DFT results

compound; space group; method; result
TlInCl3; R3; HSE06; calculated smallest direct gap 3.060 eV
Sr2ZnAl; R3m; PET-OMat-S (machine-learned potential); "elastic constant C44 8.53 GPa; Poisson's ratio (Hill average) 0.319; longitudinal speed of sound in a polycrystal 3.465 km/s; transverse speed of sound in a polycrystal 1.788 km/s; elastic Debye temperature 180.6 K"
Mo6As5P; P-62m; PBEsol; "density of states within about 0.4 eV of the Fermi level 0.451 states/eV per atom; shear modulus (Hill average) 118.5 GPa; Young's modulus (Hill average) 298.8 GPa; highest zone-centre vibration of the computed cell 375.0 cm⁻¹; energy of mixing from MoP and MoAs in the P-6m2 structure 5.894 meV/atom; Poisson's ratio (Hill average) 0.260"
Au4In7Cu; P-43m; r²SCAN; "density 10.11 g/cm³; mean distance to the nearest neighbour 2.782 Å; lattice constant a 6.477 Å; mean distance from the Cu site to its 4 nearest neighbours 2.737 Å"